Calculated properties

We ran revPBE on rock-salt BaO [Fm-3m] and found that its high-frequency dielectric constant is 4.13. As measured, it has an electronic permittivity of 4 (298 K).